compound & symmetry & case & theory & remark & result \\
\hline
tetragonal Ti$_3$CrRu$_4$ & P4/mmm & (110) face, film thickness 6.4 Å & PBEsol+DMFT & - & maximum dynamically screened moment of a d shell in the paramagnetic state 3.718 Bohr magnetons; largest equal-time local magnetic moment of any d shell 3.929 Bohr magnetons \\
tetragonal CaScTaIr$_2$ & I-4m2 & (100) face, film thickness 8.7 Å & LDA & - & mean density of states in a window of roughly ±0.2 eV centred on E$_F$ 0.875 states/eV per atom \\
tetragonal ordered ZnSe$_{0.5}$Te$_{0.5}$ & I-42d & (110) face, film thickness 10.4 Å & WC & - & ionisation energy 5.43 eV \\
trigonal Pb$_5$SnS$_4$Se$_2$ & P-3m1 & (10-10) face, film thickness 7.3 Å & MS2 & - & calculated minimum direct band gap 1.051 eV \\
monoclinic ordered W$_{0.25}$Mo$_{0.75}$Se$_{1.75}$Te$_{0.25}$ & Pm & V$_\text{Mo}^{×}$ (next to 4 Se and 2 Te), 24-site supercell & rVV10 & - & calculated HOMO-LUMO energy gap ΔE$_{HL}$ 0.000 eV \\
tetragonal MgLa$_2$CBi & P4/mmm & - & PBEsol & doubtful & mean density of states in a window of roughly ±0.4 eV centred on E$_F$ 0.499 states/eV per atom \\
tetragonal Hf$_2$PdAu$_3$ & P4mm & Ti$_\text{Hf}$ (next to 9 Au and 1 Pd), substituted fraction x = 1/8 & r2SCAN & - & mean density of states in a window of roughly ±0.4 eV centred on E$_F$ 0.330 states/eV per atom \\
trigonal ordered Ga$_{0.5}$Al$_{0.5}$P$_{0.5}$As$_{0.5}$ & P3m1 & Al$_\text{P}^{×}$, 36-site supercell & r2SCAN & doubtful: the moment doesn't fit the electron count, so bands are partly filled on this k-mesh & total spin magnetic moment of the cell 1.464 Bohr magnetons; largest local magnetic moment (spin contribution) 0.135 Bohr magnetons \\
Ge$_3$N$_4$ (trigermanium tetranitride) & - & (0001)-oriented film, about 8 Å thick, with phosphorus in place of the outermost nitrogen & HSEsol & - & ionisation energy 6.61 eV \\
SrNi12B6 & R-3m & Au substituting for Ni (3-fold site), 8.33% Au & r2SCAN & - & a-axis length 9.616 Å; cell parameter along the c axis 7.438 Å; average bond length at the dopant site (3 nearest neighbors) 2.316 Å; ΔV/V (per-atom volumes) 4.052 % \\
ZrNiSi & P63mc & - & r2SCAN & - & mean density of states in a window of roughly ±0.2 eV centred on E$_F$ 0.240 states/eV per atom \\
rhombohedral Zr$_3$NbTe$_8$ & R-3m & Ta$_\text{Nb}$, substituted fraction x = 1/4 & HISS & - & mean density of states in a window of roughly ±0.4 eV centred on E$_F$ 0.318 states/eV per atom \\
tetragonal Sr$_2$Ir$_3$AgSn$_4$ & P-4m2 & V$_\text{Sn}^{×}$ (site 2 of 3), 30-site supercell & HISS & - & mean density of states in a window of roughly ±0.4 eV centred on E$_F$ 0.481 states/eV per atom \\
LaInZnTe3 & P21/m & - & PBEsol & - & minimum interatomic distance 2.643 Å \\
tetragonal Cd$_4$AsSe$_2$I & I-42m & (100) face, film thickness 15.6 Å & PET-OMat-S+D3(BJ) (machine-learned potential) & - & γ$_{surf}$ 0.47 J m-2 \\
monoclinic LaAg$_2$O$_4$ & C2/c & Ag$_\text{La}^{×}$, 28-atom simulation cell, with respect to the elemental phases & HSE06 & doubtful: it includes the strain energy of another functional's geometry & formation energy E$_f$ 9.59 eV \\
triclinic ordered SnZr$_{0.5}$Ti$_{0.5}$S$_2$Se$_2$ & P-1 & - & r2SCAN+D3(BJ) & - & mean density of states in a window of roughly ±0.4 eV centred on E$_F$ 0.172 states/eV per atom; energy of mixing ΔE$_{mix}$ (reference states: SnZrS$_2$Se$_2$ and SnTiS$_2$Se$_2$, both in space group C2/m) 4.444 meV atom⁻¹ \\
tetragonal Ti$_2$Nb$_2$Mo$_2$CoCu & P-4m2 & - & MS-B86bl & - & net magnetic moment μ 0.13 Bohr magnetons per atom \\
tetragonal MgLa$_2$YO & P4/mmm & - & HSE06 & - & mean density of states in a window of roughly ±0.4 eV centred on E$_F$ 0.693 states/eV per atom \\
Ag3O4 & P21/c & (010) surface, 4.6 Å film & PBEsol & - & γ$_{surf}$ 1.05 J m-2 \\
NbWTi2C4 & R-3m & neutral Nb vacancy, 32-atom cell, from the pure elements & r2SCAN & - & formation energy E$_f$ 6.11 eV \\
elemental gallium-III & - & (110) face, film thickness 6.0 Å & r2SCAN & - & mean nearest-neighbour (NN) spacing 2.850 Å; film thickness t from the outermost nuclear positions 4.086 Å; minimum interatomic distance 2.850 Å \\
orthorhombic Lu$_2$TlF$_7$ & Cmmm & (100) face, film thickness 3.4 Å & PET-MAD-S 1.6 (machine-learned potential) & - & γ$_{surf}$ 0.54 J m-2 \\
hexagonal UCoGa & P-62m & - & BEEF-vdW & - & mean density of states in a window of roughly ±0.4 eV centred on E$_F$ 1.397 states/eV per atom; spin polarization near the Fermi level 47.44 %; largest local magnetic moment (spin contribution) 1.652 Bohr magnetons \\